Computed values

reaction AlH(Cp)* → Al(Cp)* + H* on Al-terminated θ-CuAl2(001) by RPBE//rev-vdW-DF2 => forward activation barrier from the adsorbed reactant 0.28 eV
W(110) (clean surface), surface W atom (bonded to 10 W, and to Cl of the adsorbate; level with the adsorbate-free surface's top heavy atom; one of 3 alike) beside the adsorbed product of the step SiH2Cl2 → SiH2Cl* + Cl*, adsorbed at an areal density of 0.88/nm² by RPBE ΔSCF on r2SCAN+rVV10 geometries (remark: its lab check passed, but had no case like this; the product may have lower forms) => binding energy E$_{b}$ of the tungsten 4f7/2 level with respect to the Fermi energy after calibration to one experimental line 31.26 eV, W 4f7/2 chemical shift referenced to the substrate's own W 4f7/2 line -0.13 eV
1 ML H(fcc)/Ru(0001), reaction Ru(EtCp)2 → Ru(EtCp)* + EtCp* (Ru(EtCp)2 = bis(ethylcyclopentadienyl)ruthenium), 1.01 nm² surface unit cell by optB88-vdW//r2SCAN+rVV10 (remark: not checked against measurements) => E(adsorbed products) − E(separated reactants) -0.20 eV
one carbon atom incorporated on the aluminum sublattice in the outermost plane of the aluminum-terminated (100) face of RuAl, C shifts off the site during geometry optimization by RPBE on rescaled rev-vdW-DF2 geometries (remark: the same calculation in rev-vdW-DF2 missed its lab check on pure metals) => substitutional incorporation energy (C supplied by gaseous CH$_{4}$ minus 2 H$_{2}$, displaced Al going to crystalline Al) 3.07 eV, segregation energy E$_{seg}$ with respect to the same type of site at a depth of 5.8 Å (negative if this site is favoured) -2.04 eV